First-principles data

Within r2SCAN+rVV10, Nb2PdSe4S2 in No. 12 is found to have a magnitude of the S quadrupole coupling constant of 10.1 MHz and a highest S NQR frequency of 5.07 MHz. Within r2SCAN+rVV10, CsTiPo2 in No. 15 is found to have a magnitude of the Ti quadrupole coupling constant of 18.0 MHz, a highest Ti NQR frequency of 3.86 MHz, an electric field gradient V_zz at Po of 11.1 ×10²¹ V/m² and a quadrupole asymmetry parameter for polonium of 0.30. Within DFT-r2SCAN, ScCu2Au8 in No. 12 is found to have a magnitude of the Cu quadrupole coupling constant of 3.46 MHz and a highest Cu NQR frequency of 1.73 MHz. MnGaAm2O6 in No. 14 was studied in r2SCAN+U, where its magnitude of the Ga quadrupole coupling constant equals 38.9 MHz and its highest Ga NQR frequency equals 20.8 MHz. Ca2MgCu4 in No. 140 was studied in DFT-r2SCAN, where its magnitude of the Mg quadrupole coupling constant equals 9.95 MHz, its highest Mg NQR frequency equals 2.99 MHz, its electric field gradient V_zz at Cu equals 3.28 ×10²¹ V/m², its quadrupole asymmetry parameter for copper equals 0.67, its magnitude of the Cu quadrupole coupling constant equals 17.4 MHz and its highest Cu NQR frequency equals 9.36 MHz. Within DFT-r2SCAN, BaPd2Sn2 in No. 12 is found to have a magnitude of the Pd quadrupole coupling constant of 96.4 MHz, a highest Pd NQR frequency of 27.4 MHz, an electric field gradient V_zz at Sn of 14.6 ×10²¹ V/m² and a quadrupole asymmetry parameter for tin of 0.16. Ga2AlN3 in Imm2 was studied in DFT-r2SCAN, where its magnitude of the Al quadrupole coupling constant equals 0.935 MHz and its highest Al NQR frequency equals 0.280 MHz. K3Ca2TcO6 in No. 12 was studied in DFT-r2SCAN, where its magnitude of the Tc quadrupole coupling constant equals 32.1 MHz and its highest Tc NQR frequency equals 5.33 MHz. Within r2SCAN+rVV10, CaLaRh in No. 156 is found to have a magnitude of the La quadrupole coupling constant of 1.87 MHz, a highest La NQR frequency of 0.402 MHz, an electric field gradient V_zz at Rh of -0.57 ×10²¹ V/m² and a quadrupole asymmetry parameter for rhodium of 0.00. Within r2SCAN+U+rVV10, CsMgTiI6 in No. 5 is found to have a magnitude of the Mg quadrupole coupling constant of 0.387 MHz, a highest Mg NQR frequency of 0.105 MHz, an electric field gradient V_zz at Ti of 8.28 ×10²¹ V/m², a quadrupole asymmetry parameter for titanium of 0.28, a magnitude of the Ti quadrupole coupling constant of 49.5 MHz and a highest Ti NQR frequency of 10.5 MHz. Ca2Pd in No. 140 was studied in DFT-r2SCAN, where its magnitude of the Pd quadrupole coupling constant equals 144 MHz and its highest Pd NQR frequency equals 43.1 MHz. Within r2SCAN+rVV10, La6GeSe3S2 in C2/m is found to have a magnitude of the S quadrupole coupling constant of 0.751 MHz and a highest S NQR frequency of 0.384 MHz.